r²SCAN on HSE06 geometries predicts that the Be–vacancy pair in C (Fd-3m, No. 227) (charge -1, spin 1/2, about Cs symmetry, nucleus: C with 3 C at 1.50 to 1.53 Å and 1 Be at 1.81 Å, 2.97 Å from the atom with the most spin, mean of 2 alike) (remark: in a test radical the isotropic part was over 25% off the all-electron value) has a ¹³C Fermi contact term a of -9.22 MHz and a ¹³C anisotropic hyperfine parameter b (A∥ = a + 2b) of -3.39 MHz.

DD-PBE0 on HSE06 geometries gives Rh substituting for Si in 4H-SiC (4H polytype, charge -2, spin 3/2, on the hexagonal site of Si, about C3v symmetry, nucleus: C with 4 Si at 1.87 to 1.91 Å, 4.79 Å from the atom with the most spin, mean of 3 alike) a ¹³C Fermi contact term a of 3.54 MHz, a ¹³C anisotropic hyperfine parameter b (A∥ = a + 2b) of 0.45 MHz and an integrated spin magnetization in the atom's Voronoi volume of 0.012 electrons.